First-principles data

With r2SCAN, of the electrons alone, at long wavelengths, we obtain for α-PbO2-type GeO2 (space group Pbcn) a RI of 2.026 and a birefringence Δn of 0.045. As measured, GeO2 (hexagonal, P3121) has a size of the birefringence of 0.04. As measured, GeO2 (phase not stated) has a refractive index of 2.016 (at 589 nm, 6-coordinate polymorph). With r2SCAN, of the electrons alone, at long wavelengths, we obtain for K$_{2}$AlF$_{5}$ (space group P4/mmm, tetragonal) a RI of 1.345 and a birefringence Δn of 0.023.